First-principles data

Q: What does rMS-RPBEl give for RhSb$_{3}$Se$_{4}$S$_{4}$ (C2/m, monoclinic)?
A: The density of electronic states g(E) within roughly 0.4 eV on either side of the Fermi level is 0.381 states/eV per atom.

Q: What does DFT-PBEsol give for the (110) facet of intermetallic Y$_{5}$Pd$_{4}$Ga (P4/mmm, tetragonal) (7.4-Å-thick slab)?
A: The E$_{vac}$ − E$_{F}$ is 3.43 eV.

Task: estimate the optPBE-vdW result for the (11$\bar{2}$0) facet of ruthenium thallium fluoride RuTlF$_{6}$ (R$\bar{3}$m, rhombohedral) (7.7-Å-thick slab).
Answer: total magnetic moment per atom 0.38 μB per atom

Q: What does SOGGA give for the (11$\bar{2}$0) facet of intermetallic Co$_{4}$NiCu (P3m1, trigonal) (3.7-Å-thick slab)?
A: The total magnetic moment per atom is 1.35 μB per atom.

Task: estimate the optB86b-vdW result for the (100) surface of Ti2RhSi2 (P4/mbm) (9.1 Å film).
Answer: E$_{vac}$ − E$_{F}$ 4.30 eV

Q: What does DFT-r2SCAN give for the (110) facet of potassium sodium chromium hydride K$_{2}$NaCrH$_{6}$ (Fm$\bar{3}$m, cubic) (8.5-Å-thick slab)?
A: The γ$_{surf}$ is 0.52 J/m2.

Task: estimate the WC result for a $\mathrm{Hg_{Al}}$ center (site 6 of 6) in aluminum oxide Al$_{2}$O$_{3}$ (Pm, monoclinic) (1/12 substitution).
Answer: net spin magnetisation per cell 1 Bohr magnetons and maximum atom-resolved spin moment 0.230 Bohr magnetons

Task: estimate the DFT-r2SCAN result for the vanadium chromium germanide V$_{6}$CrGe (Pm$\bar{3}$, cubic).
Answer: a 4.704 Å

Q: What does DFT-r2SCAN give for a neutral $\mathrm{H_{i}}$ center in copper nickel germanide Cu$_{2}$Ni$_{3}$Ge$_{2}$ (R$\bar{3}$m, rhombohedral) (28 atoms per supercell)?
A: The largest atomic shift in the host crystal is 0.219 Å.

Q: What does PBEsol+SOC give for the lanthanum tantalum oxide LaTaO$_{4}$ (Cmc2$_{1}$, orthorhombic)?
A: The theoretical maximum bandgap in the neighbourhood of the Fermi energy is 3.245 eV and the theoretical energy of the lowest unoccupied state relative to the highest occupied state is 3.245 eV.

Task: estimate the mBEEF result for the zirconium titanium nitride ZrTiN$_{2}$ (P$\bar{3}$m1, trigonal) (remark: doubtful: it includes the strain energy of another functional's geometry).
Answer: heat of formation -1.79 eV/atom

Task: estimate the DFT (LDA) result for a $\mathrm{Ni_{Co}}$ center (next to 12 Co) in intermetallic Ru$_{2}$RhCo$_{5}$ (P3m1, trigonal) (20% Ni-doped) (remark: doubtful).
Answer: density of electronic states g(E) within roughly 0.4 eV on either side of the Fermi level 1.284 states/eV per atom, spin polarization near E$_{F}$ -14.77 %, net spin magnetisation per cell 4.688 Bohr magnetons and maximum atom-resolved spin moment 1.690 Bohr magnetons

Q: What does DFT-PBEsol give for AuInBi (P63mc)?
A: The B$_{0}$ is 65 GPa.

Task: estimate the DFT-PBEsol result for the (010) facet of intermetallic TaV$_{4}$Ga$_{3}$ (Immm, orthorhombic) (10.3-Å-thick slab).
Answer: E$_{vac}$ − E$_{F}$ 4.99 eV

Task: estimate the PBEsol+D3(BJ) result for ordered CuIn0.25Ga0.25Al0.5S2 (Amm2, no. 38).
Answer: m$_{e}$* 0.16 m_e

Q: What does DFT (LDA) give for B substituting for Ga (site 4 of 6) in Ga6N3P2As (Pm) (1 in 12)?
A: The density of electronic states g(E) within roughly 0.4 eV on either side of the Fermi level is 0.042 states/eV per atom.

Q: What does optPBE-vdW give for a neutral $\mathrm{Zr_{i}}$ center in Zr$_{2}$N$_{2}$O (I4/mmm, tetragonal) (vs. pure elements, 25 atoms/cell) (remark: doubtful: it includes the strain energy of another functional's geometry)?
A: The energy of formation is 1.82 eV.

Q: What does DFT-HSE06 give for Zn$_{2}$HfGeO$_{6}$ (R3, rhombohedral)?
A: The ZnGeO$_{3}$–ZnHfO$_{3}$ mixing energy (R$\bar{3}$ endmembers as reference) is 32.42 meV/atom.

Q: What does r2SCAN+rVV10 give for the (100) facet of La$_{2}$GeS$_{5}$ (Pbam, orthorhombic) (7.7-Å-thick slab)?
A: The ionization energy is 6.35 eV.

Task: estimate the DFT-PBEsol result for the (110) facet of intermetallic Sr$_{2}$MgAu (P4/mmm, tetragonal) (10.8-Å-thick slab).
Answer: density of electronic states g(E) within roughly 0.2 eV on either side of the Fermi level 0.760 states/eV per atom

Q: What does HSEsol give for the (110) surface of Hf4PdCu (P4/mmm) (11.2 Å film)?
A: The E$_{vac}$ − E$_{F}$ is 3.85 eV.

Task: estimate the r2SCAN+SOC result for the (10$\bar{1}$0) facet of intermetallic ScAu$_{2}$Zn$_{2}$Ga (P$\bar{3}$m1, trigonal) (11.6-Å-thick slab).
Answer: density of electronic states g(E) within roughly 0.2 eV on either side of the Fermi level 0.378 states/eV per atom

Q: What does r2SCAN+SOC give for Ge substituting for Al (site 3 of 5) in ZnGa3Al12 (P4/mmm) (1 in 24)?
A: The density of electronic states g(E) within roughly 0.4 eV on either side of the Fermi level is 0.340 states/eV per atom.

Q: What does DFT-PBEsol give for Ag substituting for V in Mg2VO4 (Fd-3m) (1 in 4)?
A: The density of electronic states g(E) within roughly 0.4 eV on either side of the Fermi level is 0.367 states/eV per atom and the maximum atom-resolved spin moment is 0.256 Bohr magnetons.

Q: What does PET-MAD-S 1.6 (machine-learned potential) give for Mg$_{3}$Zr$_{2}$TaZn$_{3}$Sn$_{3}$ (P$\bar{1}$, triclinic)?
A: The B$_{0}$ is 83 GPa.

Task: estimate the DFT-HSE06 result for the (010) facet of suredaite (PbSnS$_{3}$) (3.9-Å-thick slab).
Answer: theoretical minimum direct band gap 3.251 eV
As measured, bulk PbSnS3 (orthorhombic, Pnma) has a band gap of 1.05 eV.

Task: estimate the r2SCAN+SOC result for a neutral Ag vacancy (4-fold site) in BaMg2Ag4Zn (R-3m) (32-atom cell).
Answer: density of electronic states g(E) within roughly 0.4 eV on either side of the Fermi level 0.417 states/eV per atom

Q: What does DFT (LDA) give for CaP3 (C2/m) (remark: doubtful: it includes the strain energy of another functional's geometry)?
A: The heat of formation is -0.70 eV/atom.

Q: What does rev-vdW-DF2 give for a freestanding sheet of platinum palladium sulfide Pt$_{3}$PdS$_{8}$ (R$\bar{3}$m, rhombohedral) (1 layer thick)?
A: The energy of cleavage is 0.31 J/m2.

Q: What does HSEsol give for ZrSe$_{2}$Br$_{2}$ (P$\bar{1}$, triclinic)?
A: The theoretical electronic band gap is 2.02 eV.

Q: What does DFT (LDA) give for intermetallic MoAl$_{4}$ (I4/m, tetragonal) (remark: doubtful: it includes the strain energy of another functional's geometry)?
A: The heat of formation is -0.22 eV/atom.

Q: What does PET-OMat-S (machine-learned potential) give for Zn substituting for In (4-fold site) in Ba2Mg4In3Ga (C222) (1 in 9)?
A: The substitutional energy is 0.38 eV.